compound & symmetry & system & functional & remark & computed VBM–CBM gap [eV] \\
\hline
rubidium cadmium chloride (RbCdCl$_{3}$) & P6$_{3}$mc & lattice parameters set to RbCdBr$_{3}$ values & HSE06@PBE & doubtful: the cells may differ in a second way, such as a distortion that only some of them made, so their differences needn't come from the stated change & 4.92 \\